DFT results

PW91 predicts that the (101) CsFe2As2 surface (space group I4/mmm, no. 139) (7.2 Å thin film) has a total magnetic moment per atom of 0.68 μB/atom.
PET-OMAD-S (machine-learned potential) predicts that ordered Mg0.5Hg0.5Te (space group R3m, no. 160) has a volume per atom of 33.9 Å3/atom.
DFT-PBEsol gives the (100) W2MoSi6 surface (space group C2/m, no. 12) (15.7 Å thin film) (remark: doubtful: it includes the strain energy of another functional's geometry) a surface energy γ of 2.82 J/m².
SCAN gives a neutral S antisite on the Se site (S_{Se}) in a sheet of GeSSe (36-atom simulation cell) (remark: doubtful) an EA of 6.06 eV.
DFT-PBE predicts that a Nb substitutional on Mo (Nb_{Mo}) in ordered W0.5Mo0.5O3 (space group P4mm, no. 99) (1/4 substitution) has an a-axis lattice constant of 5.344 angstrom, a c-axis lattice parameter of 4.102 angstrom, a doped-site bond distance d_avg, averaged over the 5 nearest neighbours of 1.938 angstrom and a relative change in mean atomic volume of 1.029 %.
DFT (LDA) predicts that the (100) PtNiSi2 surface (space group Pmn2_1, no. 31) (7.0 Å thin film) has a DOS near EF (about ±0.2 eV) of 0.401 states/eV per atom.
r2SCAN+rVV10 gives a neutral Te antisite on the Se site (Te_{Se}) (next to 1 Mo and 2 W) in ordered W0.25Mo0.75Se0.5Te1.5 (space group Pm, no. 6) (24-atom simulation cell) an average outward breathing displacement of the defect's nearest neighbours of 0.047 angstrom and a largest displacement magnitude among host-lattice atoms of 0.054 angstrom.
DFT (r2SCAN) gives a neutral S vacancy (V_{S}) in a sheet of PdS2 (24-atom simulation cell) a vertical height h between the lowest and highest atoms of 1.425 angstrom, an average outward breathing displacement of the defect's nearest neighbours of -0.217 angstrom and a largest displacement magnitude among host-lattice atoms of 0.566 angstrom.
In experiments on Nb (Im-3m), the mean surface energy is 2.21 J/m² (at melting point, in vacuum, zero creep). DFT (r2SCAN) gives the (111) surface of Nb (space group Im-3m) (3.8 Å film) (remark: doubtful: it includes the strain energy of another functional's geometry) a surface energy γ of 2.54 J/m².
In experiments on bulk ScN (Fm-3m), the band gap is 0.9 eV. hybrid DFT (HSE06) predicts that the (110) zincblende ScN surface (space group F-43m, no. 216) (8.6 Å thin film) has a calculated band gap of 2.29 eV.
TPSS gives an Ag substitutional on Cu (Ag_{Cu}) in YPtCu4 (space group F-43m, no. 216) (1/16 substitution) a DOS near EF (about ±0.4 eV) of 0.480 states/eV per atom.
DFT-PBEsol gives the (11-20) TiHfCN surface (space group R3m, no. 160) (9.5 Å thin film) a DOS near EF (about ±0.2 eV) of 0.402 states/eV per atom.
HSE06@PBE predicts that the (11-20) ZnSiN2 surface (space group P3m1, no. 156) (7.7 Å thin film) has a calculated minimum direct energy gap of 2.459 eV.
DFT (LDA) gives a slab model of the (0001) surface of Co (film thickness ~10 Å) an electron work function of 5.01 eV.
DFT-PBEsol gives InSc2BN4 (space group Cm, no. 8) an a-axis lattice constant of 11.40 angstrom, a unit cell dimension b of 3.434 angstrom, a c-axis lattice parameter of 5.737 angstrom, a mass density of 4.570 g/cm³, a ⟨dNN⟩ of 1.832 angstrom and a conventional unit-cell parameter β of 118.5 degrees.
optB86b-vdW predicts that the (11-20) ordered Sn0.5Ge0.25Si0.25 surface (space group R3m, no. 160) (d_slab = 4.3 Å, hydrogen termination) has an EA of 3.32 eV.
When ZnSe (cubic (Td)) is measured, the band gap is 2.82 eV (single crystal, direct). DFT-PBEsol gives 4H-ZnSe (space group P6_3mc, no. 186) a calculated band gap of 1.25 eV.
DFT (r2SCAN) gives the (11-20) SrMn2As2 surface (space group P-3m1, no. 164) (5.9 Å thin film) (remark: not the ground state; doubtful) an electron work function of 3.31 eV.
SevenNet-l3i5 (machine-learned potential) predicts that the (11-20) In2GaSbAs2 surface (space group P3m1, no. 156) (4.4 Å thin film) has a surface energy γ of 0.36 J/m².
HSE06@PBE gives a neutral Ga-on-In antisite (site 1 of 2) in In2AlGaS6 (space group R3) (30-atom cell) a calculated width of the largest electronic gap close to EF of 1.470 eV and a calculated energy of the lowest unoccupied state relative to the highest occupied state of 1.470 eV.
HSE06@PBE gives a 2D form of In6TeS5 (remark: doubtful) a VBM depth below vacuum of 6.79 eV.
HSE06@PBE gives ordered ZnS0.5Se0.25Te0.25 (space group Cm, no. 8) a calculated minimum direct energy gap of 1.789 eV.
DFT (LDA) predicts that the (110) Fe2CoAu surface (space group Pmmm, no. 47) (6.5 Å thin film) has an electron work function of 5.14 eV.
PET-OMAD-S (machine-learned potential) predicts that chalcopyrite In0.5Ga0.5Sb has a volume per atom of 31.4 Å3/atom.
revPBE predicts that Li2AgP (space group P6_3/mmc, no. 194) has a DOS near EF (about ±0.2 eV) of 0.074 states/eV per atom.
HSE06@PBE predicts that the (001) ordered Ge0.5Si0.5O2 surface (space group P2_1/c, no. 14) (4.7 Å thin film) has an EA of 3.33 eV.
HSE06@PBE gives GaAl5Sb4As2 (space group Pm, no. 6) a calculated band gap of 1.52 eV.
PBE+D3(BJ) predicts that AlBNP (space group P-6m2, no. 187) has an a-axis lattice constant of 3.163 angstrom and a c-axis lattice parameter of 6.483 angstrom.
DFT (LDA) predicts that the (11-20) surface of HfTaC2 (space group R-3m) (4.8 Å film) has a surface energy γ of 4.11 J/m².
DFT-PBEsol predicts that Ag4TiS4 (space group I-42m) has a volume per atom of 20.9 Å3/atom.
HSE06+D3(BJ) predicts that Bi2O2Se (space group I4/mmm, no. 139) has a calculated band gap of 1.14 eV.
PET-MAD-S 1.6 (machine-learned potential) gives a 2D form of ordered In0.5Ga0.5Se (space group R3m, no. 160) (1-layer slab) (remark: doubtful: it includes the strain energy of another functional's geometry) a cleaving energy of 0.07 J/m².